Calculated properties

1. SnCs₂GeCl₆ [Pm]: MS2 (remark: doubtful: it includes the strain energy of another functional's geometry) formation energy -1.49 eV/atom
2. MnZnNa₂O₄ [P6̄m2]: PBE formation energy -1.30 eV/atom
3. Sn₂GeSi [Pm]: PET-OMAD-S (machine-learned potential) formation energy 0.09 eV/atom
4. Sc₂YLuO₆ [R32]: SevenNet-l3i5+D3(BJ) (machine-learned potential) formation energy -3.54 eV/atom
5. W₆Ta [Fmmm]: PET-OMAD-S (machine-learned potential) formation energy -0.02 eV/atom
6. CoHfSi [Pnma]: PBE formation energy -0.85 eV/atom
7. CrRbCsO₃ [Cmce]: PBE+U formation energy -1.96 eV/atom
8. Mo₄W₃ [R3m]: r2SCAN+rVV10 (remark: doubtful: it includes the strain energy of another functional's geometry) formation energy 0.44 eV/atom
9. Sc2InAlN4 [Cmmm]: LDA formation energy -1.51 eV/atom
10. SnSi₄C₅ [Imm2]: PET-MAD-S 1.6 (machine-learned potential) formation energy -0.06 eV/atom
11. ZnGeO₂ [Cmc2₁]: MACE-MPA-0 (machine-learned potential) (remark: doubtful: it includes the strain energy of another functional's geometry) formation energy -1.23 eV/atom
12. TaSc₃O₇ [C222₁]: PBEsol formation energy -3.37 eV/atom
13. silver plumbite [C2/c]: revPBE (remark: doubtful: it includes the strain energy of another functional's geometry) formation energy -0.46 eV/atom
14. HfAl₂SrO₆ [I4̄2m]: LDA formation energy -3.42 eV/atom
15. MgMn₂SbBi [P3m1]: optB88-vdW (remark: doubtful: it includes the strain energy of another functional's geometry) formation energy 0.41 eV/atom
16. cubic calcium zirconium trioxide [Pm3̄m], starting from the Pm-3m structure: vdW-DF-cx (remark: doubtful: it includes the strain energy of another functional's geometry) formation energy -3.37 eV/atom [experimental value: CaZrO3 (Pnma): formation enthalpy = -1766.9 kJ/mol, or -3.6625 eV/atom (298 K)]
17. InBNSb [Cm]: PET-OMat-S (machine-learned potential) (remark: doubtful: it includes the strain energy of another functional's geometry) formation energy 0.40 eV/atom
18. VTaC₂ [R3̄m]: PBE (remark: doubtful: it includes the strain energy of another functional's geometry) formation energy -0.51 eV/atom
19. PdCo₃ [Imm2]: PBEsol formation energy 0.08 eV/atom
20. W₂VTiN₂ [C222]: MS2 (remark: doubtful: it includes the strain energy of another functional's geometry) formation energy -0.66 eV/atom
21. In₅P₂Sb₃ [I4̄m2]: LDA formation energy -0.10 eV/atom
22. CuCo [Fd3̄m]: TPSS (remark: doubtful: it includes the strain energy of another functional's geometry) formation energy 0.13 eV/atom
23. Fe2GaP [P21]: PBE formation energy -0.29 eV/atom
24. Pb2PdHgO4 [P4/mmm]: r²SCAN (remark: doubtful: it includes the strain energy of another functional's geometry) formation energy -0.69 eV/atom